Simulation summary

- NaAlCrF₆ (P4̄2₁m, No. 113): r2SCAN+U ρ 3.27 g/cm^3, energy above the lowest-energy combination of other phases 48 meV atom⁻¹
- Cu2B2CS2 (I4/m), no spin: GGA-PBE shear modulus of elasticity 16 GPa, Young's modulus E 44 GPa
- Li₃Si (Cmmm, No. 65): GGA-PBE heat of formation -0.22 eV/atom
- half-Heusler TiNiSn (F-43m): r²SCAN shear modulus of elasticity 76.5 GPa, Young's modulus E 194 GPa [expt.: shear modulus = 67.5 GPa (half-Heusler, isotropic polycrystal, printed as c44, RUS), Young's modulus = 171.6 GPa (half-Heusler, polycrystal, hot-pressed, RUS)]